Simulation summary

Compound & Case & Method & Remark & 0 K thermochemical limit for the reaction [eV] \\
\hline
dissociative electron capture by SiF$_2$(NH$_2$)$_2$ in the gas phase giving SiF$_2$(NH$_2$) + NH$_2$⁻ & - & B2GP-PLYP-D3(BJ)//ωB97X-D3(BJ) & not checked against measurements & 4.33 \\
gas-phase dissociative ionization e⁻ + CuCp(thf) → CuCp⁺ + THF + 2 e⁻ & thf: tetrahydrofuran & PBE0-D3(BJ)//ωB97X-D3(BJ) & not checked against measurements & 8.52 \\
the gas-phase ion-pair formation e⁻ + RhH(OAc)2 → RhH(OAc)⁺ + OAc⁻ + e⁻ & - & B2GP-PLYP-D3(BJ)//ωB97X-D3(BJ) & not checked against measurements & 8.81 \\
ion-pair production in the gas phase (e + GeH$_2$Br$_2$ → GeH$_2$Br⁺ + Br⁻ + e) & - & r2SCAN-D4//ωB97X-D3(BJ) & not checked against measurements & 8.06 \\
gas-phase dissociative ionization e⁻ + RhCp(CO)(NMe3) → Rh(CO)(NMe3) + Cp⁺ + 2 e⁻ & - & ωB97M-V//ωB97X-D3(BJ) & not checked against measurements & 11.29 \\
the gas-phase dissociative electron attachment e⁻ + ReO2H → ReO2⁻ + H & - & B2GP-PLYP-D3(BJ)//ωB97X-D3(BJ) & not checked against measurements; a ground state's spin is unsure & 0.82 \\
gas-phase ion-pair formation e⁻ + IrCp(CO)2 → Ir(CO)2⁻ + Cp⁺ + e⁻ & - & ωB97M-V//ωB97X-D3(BJ) & not checked against measurements; far from the other functionals & 10.71 \\
gas-phase dissociative electron attachment e⁻ + LaEtCl2 → LaEtCl⁻ (rearranged) + Cl & - & B2GP-PLYP-D3(BJ)//ωB97X-D3(BJ) & not checked against measurements & 4.46 \\